Calculated properties

[r²SCAN] CsFeNiAs2 in Pmma: V/N = 23.6 Å³ per atom
[r2SCAN+U] Rb2NaCeF6 in Fm-3m: V/N = 18.5 Å³ per atom
[r²SCAN] EuBrF in Pnma: V/N = 22.7 Å³ per atom
[r²SCAN] Sc3Pt4Al2 in P-62m: V/N = 17.6 Å³ per atom